Computed values

Si(100)-(2×1):Cl with one Cl on each dimer atom, etch step (*Ge)(*Si)(*SiCl)SiCl + Cl2(g) → (*Ge)(*Si)SiCl2 + *SiCl2 (Cl2 breaking the Si-Si dimer bond; Ge in place of one of the site's Si neighbours), A = 1.18 nm² per surface cell; HSE06-D3(BJ)//r2SCAN+rVV10 (remark: not checked against measurements); adsorption energy before reaction (negative if bound) -0.19 eV; reaction energy (from the separated reactants to the product) -1.58 eV
α-cristobalite SiO₂(101) slab terminated by 4.9 single Si–OH groups per nm² of surface, etch step (*O)SiF3 + CH2F2(g) → *OCH2F + SiF4(g) (CH2F2 breaking the last Si-O back bond; once the site has reacted with 2 HF), 1.63 nm² slab model; HSE06-D3(BJ)//r2SCAN+rVV10 (remark: not checked against measurements); adsorption energy before reaction (negative if bound) -0.34 eV; reaction energy (from the separated reactants to the separated products) 0.04 eV; reaction energy (from the separated reactants to the separated products, at the best site found) -0.05 eV; reaction energy (from the separated reactants to the adsorbed products, before desorption) -0.39 eV; desorption energy of the gaseous product 0.42 eV